TiVC2 [R-3m], under biaxial strain of -2% in the (11-20) plane / GGA-PBE (remark: doubtful) / E_strain: 15.14 meV per atom
Ge3SiO8 [Cmmm], under biaxial strain of +1.5% in the (001) plane / rigid-ion Morse (force field) / E_strain: 5.850 meV per atom / avg. in-plane stress (+ = tension): 6.574 GPa
W2S3Se, free-standing 2D crystal, +0.5% uniaxial strain along the shortest lattice vector / Stillinger-Weber (force field) / E_strain: 0.259 meV per atom / σ2D (uniaxial, tensile positive): 0.588 N/m
VMoN2 [P-3m1], under biaxial strain of -1.5% in the (0001) plane / CHGNet 0.3.0 (machine-learned potential) / E_strain: 4.572 meV per atom / avg. in-plane stress (+ = tension): -5.542 GPa
SrZrZn4Sb4 [P2/m], +1.5% biaxial strain in the (001) plane / PET-OMat-S (machine-learned potential) / E_strain: 1.382 meV per atom / avg. in-plane stress (+ = tension): 0.567 GPa
Y3Sc2AlN6 [P3m1], +2.4% uniaxial strain parallel to [11-20] / GGA-PBE / E_strain: 5.430 meV per atom / σ (uniaxial, tension positive): 5.740 GPa
MgZn4S5 [R3m], +1.5% (0001) biaxial strain, out-of-plane dimension fixed / MACE-MPA-0 (machine-learned potential) / E_strain: 4.472 meV per atom / avg. in-plane stress (+ = tension): 2.210 GPa
NbN [I41md], -1% biaxial strain in the (100) plane / GGA-PBE / E_strain: 5.309 meV per atom / avg. in-plane stress (+ = tension): -7.607 GPa
Fe2CoNi [P2/m], +2% uniaxial strain parallel to [010] / PET-OMat-S (machine-learned potential) / E_strain: 2.306 meV per atom / σ (uniaxial, tension positive): 3.376 GPa
A-Gd2O3, -4.5% uniaxial strain parallel to [1-100] / rigid-ion Morse (force field) / E_strain: -5.316 meV per atom / σ (uniaxial, tension positive): 0.638 GPa
SnSiO4 [Cc], +2.4% uniaxial strain along [010] / MACE-MPA-0+D3(BJ) (machine-learned potential) / E_strain: 1.031 meV per atom / σ (uniaxial, tension positive): 0.807 GPa
MoSi2-type OsAl2, under biaxial strain of -1.6% in the (001) plane / PET-OMAD-S (machine-learned potential) / E_strain: 7.533 meV per atom / avg. in-plane stress (+ = tension): -5.590 GPa